Formula & Case & Method & Atomic charge of the reacting Br atom at the transition state from Bader analysis [e] \\
\hline
Ni(111) with 1.2×10¹⁴ cm⁻² Br adsorbed on the terrace & etch step *Ni + *Br → NiBr(g) (the Ni is an adatom, and takes Br from the terrace), periodic surface cell, 0.83 nm² in area & r²SCAN+rVV10 & -0.46 \\